According to r2SCAN meta-GGA, LaPtGa3 (space group I4mm) has a mean atomic volume of 20.1 Å³/atom.

At the r2SCAN meta-GGA level, Be2SnGeP4 (space group I-4) shows an electron effective mass of 0.36 m₀.

According to r2SCAN0, HfSn2S3Se3 (space group R3) has a calculated largest eigenvalue gap in the neighborhood of the Fermi level of 2.060 eV and a calculated gap between the highest occupied and lowest unoccupied levels of 2.060 eV.

According to HSE03, a (010)-oriented AgCd2GaSe4 surface (space group Cm) (4.2 Å thick layer) has an IP of 6.12 eV.

According to r2SCAN meta-GGA, a neutral oxygen vacancy defect (VO) in LaTiO3 (space group R-3c) (pure-element reservoirs, 30-atom supercell) has a formation energy E_f of 6.06 eV.

At the HSE06 hybrid DFT level, the (0001) surface of Zr3NO (space group R-3) (20.8 Å film) shows an average DOS within approximately ±0.2 eV of the Fermi level of 0.371 states/eV per atom.

According to HSE06 hybrid DFT, a (10-10) thin film of AuCu5 (film thickness ca. 12 Å, Miller–Bravais indices {11-20} in the hexagonal parent, Ni substitution at the outermost Cu positions) has an average DOS within approximately ±0.2 eV of the Fermi level of 0.219 states/eV per atom, a spin polarisation near the Fermi level of -4.55 % and a maximum spin magnetic moment on a single atom of 1.012 μ_B.

At the r2SCAN meta-GGA level, neutral copper in an interstitial position (Cu_{i}) in RaCoO6At (space group P312) (cell size N_atoms = 27) (remark: doubtful) shows a net spin magnetisation per cell of 0.926 μ_B and a maximum spin magnetic moment on a single atom of 0.063 μ_B.

According to HLE16, antimony substituting for sulfur (SbS) (site 1 of 3) in Zn8S3Se4Te (space group Pm) (substitution level 1/6) (remark: doubtful: the moment doesn't fit the electron count, so bands are partly filled on this k-mesh) has a calculated largest eigenvalue gap in the neighborhood of the Fermi level of 1.450 eV and a calculated gap between the highest occupied and lowest unoccupied levels of 0.000 eV.

According to MGGAC, a (11-20)-oriented BaPtTe surface (space group P63/mmc) (4.6 Å thick layer) has an IP of 3.24 eV.

According to DFT-LDA, a neutral Al vacancy (next to 4 P) in Al3NP2 (space group P63mc) (48-atom cell) (remark: doubtful) has a net spin magnetisation per cell of 0.186 μ_B and a maximum spin magnetic moment on a single atom of 0.023 μ_B.

At the r2SCAN meta-GGA level, selenium substituting for phosphorus (SeP) (site 5 of 5) in Ba2P7I (space group P21/m) (substitution level 1/28) shows a calculated gap between the highest occupied and lowest unoccupied levels of 0.487 eV.